Computed values

Q: What does DFT (r2SCAN) give for glassy 75ZrO2-13.1La2O3-11.9Ta2O5 (mol%) (remark: a learned potential made the glass)?
A: The static dielectric constant is 21.914.

Task: estimate the DFT (r2SCAN) result for glassy Si56N44 (mass density 2.608 g cm⁻³) (remark: a learned potential made the glass).
Answer: static dielectric constant 10.805

Task: estimate the DFT (r2SCAN) result for glassy Ge13Sb5Se82 (remark: a learned potential made the glass).
Answer: static dielectric constant 9.492

Q: What does DFT (r2SCAN) give for amorphous Ge44S56 (remark: a learned potential made the glass)?
A: The static dielectric constant is 12.623.

Task: estimate the DFT (r2SCAN) result for glassy 36CaO-16.3Al2O3-25.6SiO2-22.1GeO2 (mol%) (remark: a learned potential made the glass).
Answer: static dielectric constant 8.078

Task: estimate the DFT (r2SCAN) result for glassy In18Ge28Se54 (remark: a learned potential made the glass).
Answer: static dielectric constant 20.281

Task: estimate the DFT (r2SCAN) result for glassy Si44C56 (mass density 2.299 g cm⁻³) (remark: a learned potential made the glass).
Answer: static dielectric constant 11.399

Q: What does DFT (r2SCAN) give for glassy 28.7La2O3-52.9SiO2-18.4Al2O3 (mol%) (remark: a learned potential made the glass)?
A: The static dielectric constant is 12.783.